Simulation summary

| Crystal | Space group | System | Theory | Remark | Result |
|---|---|---|---|---|---|
| Ti(CH$_{3}$NCH$_{2}$) adsorbed on the Si-terminated C54 TiSi$_{2}$(111) surface | - | - | optB88-vdW//rev-vdW-DF2 | the same calculation in rev-vdW-DF2 missed its lab check | ΔE$_{form}$ (ref. Ti(s), CH$_{4}$(g), NH$_{3}$(g), H$_{2}$(g)) 0.93 eV |
| gaseous CH2FCH2 | - | name: 2-fluoroethyl radical | binary-encounter-Bethe (BEB) theory on Hartree-Fock orbitals with an ωB97M-V threshold | not checked against measurements | total electron-impact ionization cross section at 70 eV 5.72 Å²; total electron-impact ionization cross section at 100 eV 5.82 Å²; total electron-impact ionization cross section at 200 eV 4.92 Å²; total electron-impact ionization cross section at 500 eV 3.03 Å²; total electron-impact ionization cross section at 1000 eV 1.88 Å² |
| C16 CuAl$_{2}$ | - | magnesium substitutional on copper | DFT (PBEsol) | not checked against measurements | relaxation volume 12.4 Å3; formation energy sensitivity to equibiaxial tensile strain in the (001) plane, ∂E$_{form}$/∂ε -97 meV/%; strain coefficient of the formation energy for uniaxial stress along [100], tension positive -32 meV/% |
| ligand loss from Ru(acac)(CH$_{3}$C(O)CHC(CH$_{2}$)O)* to give Ru(acac)* and CH$_{3}$C(O)CHC(CH$_{2}$)O* on Ru(10$\bar{1}$1) | - | acac: acetylacetonate | optB88-vdW//rev-vdW-DF2 | this method puts whole depositions too far uphill; close to its periodic image, so may depend on the cell's size | ΔE$_{rxn}$ (species adsorbed separately) -0.53 eV |
| Ni$_{2}$Al$_{3}$ intermetallic | P$\bar{3}$m1 | copper substitutional on aluminum, 2d Wyckoff site of Al | DFT (PBEsol) | not checked against measurements | relative formation energy of Cu (most stable site = 0) under extreme Ni-rich conditions, at which a native defect forms at no energy cost 0.76 eV; relative formation energy of Cu (most stable site = 0) under extreme Al-rich conditions, at which a native defect forms at no energy cost 2.15 eV; relative formation energy of Cu (most stable site = 0) at chemical potentials midway between the two limits 1.39 eV |
| amorphous indium gallium zinc oxide with an atomic ratio of In:Ga:Zn = 1:3:2 | - | Zn atom (neighbours O at 1.97, 1.97 and 2.07 Å; nearest metal Ga at 2.79 Å; 1.37 Å from the defect) at an O vacancy (charge +1; the missing O was bonded to 1 Ga and 3 Zn; nearest metals Zn at 1.4 Å, Ga at 1.6 Å, Ga at 3.2 Å, Zn at 3.2 Å and Ga at 3.6 Å) | r2SCAN meta-GGA | not checked against measurements; a learned potential made the glass; the isotropic part lacks core polarization; this form is never the stable one in HSE06 | A$_{iso}$(⁶⁷Zn) 337 MHz; principal value of A(⁶⁷Zn) with the smallest magnitude 324 MHz; intermediate-magnitude ⁶⁷Zn A-tensor principal component 326 MHz; ⁶⁷Zn HFC tensor principal value of greatest magnitude 360 MHz |
| hydroxylated hexagonal La2O3(0001), with 10.0 OH per nm² | - | reaction O-H* + O-Hf(C5H5)(NMe2)2* → (O)2Hf(C5H5)(NMe2)* + HNMe2 (later ligand exchange; following O-H* + HfCp(NMe2)3 → O-Hf(C5H5)(NMe2)2* + HNMe2; the grafted Hf is bonded to one O and one OH of the surface), 1.20 nm² cell | r2SCAN+rVV10 | - | Bader charge on the reacting O atom in the transition state -1.35 e; Bader charge on the reacting H atom in the transition state 0.53 e; Bader charge on the reacting Hf atom in the transition state 2.49 e; Bader charge on the reacting N atom in the transition state -1.21 e |
| amorphous InGaZnO$_{4}$ quenched at 3 K/ps | - | O atom (bonded to 1 Ga and 3 Zn; 3.06 Å from the defect) at an O vacancy (charge 0; the missing O was bonded to 2 In and 1 Zn; nearest metals Zn at 1.6 Å, In at 1.9 Å, In at 1.9 Å, Ga at 3.3 Å and Zn at 3.6 Å) | r2SCAN meta-GGA | not checked against measurements; a learned potential made the glass; with the core hole its sign may differ | initial-state O 1s binding energy relative to the average for oxygen in the defect-free film 0.30 eV; O 1s binding energy shift without final-state effects, relative to the same atom in the absence of the defect 0.10 eV |
| perovskite BaZrO$_{3}$ with 1 Ba replaced by Ca in a supercell of 8 formula units | - | stress-free, space group Pm | r2SCAN+rVV10 | not checked against measurements | average Ba–ligand bond length 2.924 Å; shortest Ba bond length 2.734 Å; effective number of nearest neighbors around Ba 11.2; max. Ba displacement from ideal site 0.08 Å; average Ca–ligand bond length 2.561 Å; shortest Ca bond length 2.498 Å |
| amorphous indium gallium zinc oxide with an atomic ratio of In:Ga:Zn = 4:2:3 | - | O atom (bonded to 4 In at 2.11 to 2.29 Å), non-defective cell, melt-quench realization 5 | r2SCAN meta-GGA | such values missed their lab check; a learned potential made the glass | electric quadrupole coupling constant C_Q of the O-17 nucleus -2.17 MHz; asymmetry η$_{Q}$ of the quadrupole coupling tensor 0.52 |
| hydroxylated monoclinic HfO$_{2}$($\bar{1}$11) with 2.3×10¹⁴ cm⁻² terminal and 2.3×10¹⁴ cm⁻² bridging OH groups | - | reaction O-Hf(NMe2)3* + H2O → O-Hf(NMe2)2(OH)* + HNMe2 (co-reactant's ligand exchange; following O-H* + Hf(NMe2)4 → O-Hf(NMe2)3* + HNMe2; the grafted Hf is bonded to two O of the surface), 1.31 nm² simulation cell | rev-vdW-DF2//r2SCAN+rVV10 | not checked against measurements | adsorption energy prior to reaction, negative for binding -1.18 eV; reaction energy ΔE, separated reactants → separated products -0.67 eV; energy of reaction from isolated reactants to adsorbed products, before any product desorbs -0.87 eV; E$_{des}$ of the gaseous product 0.20 eV |
| step RuCl2(CO)3* + Al* → RuCl(CO)3* + AlCl* on RuAl(100) with Al termination | - | - | harmonic transition-state theory on RPBE//rev-vdW-DF2 | - | log10 of the site-normalized backward rate constant in s⁻¹ at unit coverages, 300 °C 8.0 |
| Ir(111)-(2×2)-O (θ = 1/4, fcc sites) | - | C atom (in C14H17Ru; bonded to 2 H and C, and to Ir of the surface) of the adsorbed product of the step Ru(EtCp)2 → C14H17Ru* + H* (Ru(EtCp)2 dissociates at a C-H bond of an ethyl's CH3), areal coverage of 0.98 per square nanometer | r2SCAN on r2SCAN+rVV10 geometries | the product may have lower forms | initial-state Bader charge of C (no core hole) -0.17 e; final-state partial charge on C from Bader analysis, including the charge of the core hole -1.05 e; number of electrons gained by the adsorbate on core-hole formation from Bader analysis, which overestimates the charge transfer 0.77 |
| SiCl3 adsorbed on bare Cu(111) | - | coverage 1.14 per nm², intact | r2SCAN+rVV10 | - | surface deformation energy 0.03 eV; energy cost of distorting the adsorbate from its free geometry to its adsorbed geometry 0.27 eV; interaction energy between the distorted adsorbate and distorted surface -2.81 eV; dispersion component of the adsorption energy from the nonlocal correlation functional -0.46 eV; change in zero-point energy upon adsorption 0.01 eV; highest adsorbate harmonic frequency 521 cm-1 |
| a-AlN | - | reaction Al-N + NH3 → Al-NH2 + H-N of one molecule with one Al-N bond, at one 1.86 Å bond picked for a low product, with the attacked Al bonded to 4 N, and the leaving N to 4 Al at angles of 94°, 101° and 139° to the bond | r2SCAN+rVV10 | barely checked against measurements; a learned potential made the glass; other bonds change too; probably about 0.2 eV too low, to judge by coupled cluster on molecules; the search is unsure in glasses with a metal; next to no barrier is left with zero-point energy; the attacked bond doesn't fully break | E$_{a}$ (from the molecule's lowest state next to the bond) 0.10 eV |
| substitutional Al on one Si site 4.6 Å below the Si-terminated NiSi$_{2}$(111) surface | - | - | rev-vdW-DF2 | this method missed its lab check on pure metals | substitutional energy of Al at the Si site (μ_Al and μ_Si from the pure solids) -0.79 eV |
| gas-phase electron-impact dissociative ionization ZrF$_{2}$(NH$_{2}$) + e⁻ → F⁺ + ZrF(NH$_{2}$) + 2e⁻ | - | - | B2GP-PLYP-D3(BJ)//ωB97X-D3(BJ) | not checked against measurements; a ground state's spin is unsure | thermochemical threshold E$_{th}$(0 K) 24.41 eV |
| amorphous SiO2 of ordinary density, built by bond switching | - | one CO molecule, at one cell's bottleneck, in a ring of 8 Si and 8 O atoms, centred 2.01 Å from the nearest atom of the undisturbed glass, closest contact C to O 2.48 Å | r2SCAN+rVV10 | not checked against measurements; the glass is a bond-switching model | permeation activation energy E$_{P}$ (maximum along the most favorable pathway through the glass, measured from the free gas) 0.90 eV; diffusion activation energy E$_{D}$ (maximum along the most favourable pathway through the glass, measured from the most stable site) 1.22 eV; zero-point energy (ZPE) correction to the energy barrier for permeation 0.05 eV |
| BaIn | Cmcm | r2SCAN structure, axes c < a < b | r2SCAN + spin-orbit coupling + Boltzmann transport with a constant mean free path | the same calculation in r2SCAN missed its lab check; the mean Hall coefficient's sign depends on the scattering that is assumed | weak-field ordinary Hall coefficient at 295 K with the magnetic field along the a axis 7.37 ×10⁻¹⁰ m³/C; ordinary R$_{H}$ at 295 K (H ∥ b, low-field limit, negative if electron-like) 5.93 ×10⁻¹⁰ m³/C; low-field ordinary Hall coeff. (295 K, B ∥ c, n-type negative) -8.03 ×10⁻¹⁰ m³/C; ordinary ⟨R$_{H}$⟩ (295 K, B → 0, orientation average) 1.75 ×10⁻¹⁰ m³/C |
| CH3N adsorbed on Co/Si-terminated CoSi(100) | - | - | rev-vdW-DF2 | - | net QTAIM charge on the adsorbate -1.31 e; Δφ on adsorption at 1.17 nm² per adsorbate -0.34 eV; largest harmonic frequency of the adsorbed species 2991 cm-1 |
| InAl$_{7}$N$_{8}$ (indium aluminum nitride) | Cm | antimony substitutional on indium, atomically ordered alloy, each species in equilibrium with its pure elemental phase | r2SCAN with HSE06 band edges | not checked against measurements | defect formation energy with E$_{F}$ halfway between the VBM and CBM 1.74 eV; stable charge state q at midgap E$_{F}$ 2 e |
| heavily doped Si (Fd-3m) with Sb substituting for 1.56% of the host atoms (7.7×10²⁰ cm⁻³) | - | without spin-orbit coupling, periodic arrangement of neutral dopant atoms, undoped bulk r2SCAN cell dimensions | HSE06 on r2SCAN geometries | not checked against measurements | M$_{rms}$·V$_{cell}$ for dopant scattering of electrons (q = 0.58 Å⁻¹, states 0.04 eV from E$_{c}$) 8 eV Å³ |
| reaction CH$_{3}$OH* + O* → CH$_{3}$O* + OH* on the Mo(111) surface | - | - | rev-vdW-DF2 | - | breaking O-H bond distance at the TS 1.13 Å; hydrogen-oxygen distance in the activated complex (bond being formed) 1.31 Å; transition-state imaginary-mode wavenumber with immobile slab atoms, sign dropped 321 cm-1; net Bader charge on the adsorbate in the activated complex -1.12 e |
| a free-standing (100) film of 6 cation layers cut from non-polar orthorhombic (Pbcn) Hf0.5Zr0.5O2 | - | indexed on a 4.9 × 5.7 × 5.2 Å cell, Hf and Zr in alternate planes, at +3% biaxial strain, bare | HSE06 on r2SCAN+rVV10 geometries | not checked against measurements; the k-mesh can miss a band edge | average ionization potential of the two surfaces 8.52 eV; mean electron affinity of the two faces 2.83 eV; theoretical bandgap (counting any surface states) 5.69 eV |